First-principles data

Calculations on orthorhombic Ta2P3 (No. 62) with PBEsol yield a cell volume per atom of 15.5 Å3/atom.

Calculations on rhombohedral Ba2LaTaO6 (No. 148) (+2% biaxial strain in the (0001) plane) with PBE yield a lattice parameter a of 6.324 Å, a c-axis lattice parameter of 14.67 Å, a density of 6.769 g/cm³, a mean nearest-neighbour (NN) spacing of 2.225 Å, a shortest center-to-vertex distance in the O coordination polyhedron of 2.032 Å and a distance from O to its farthest first-shell neighbor of 2.032 Å.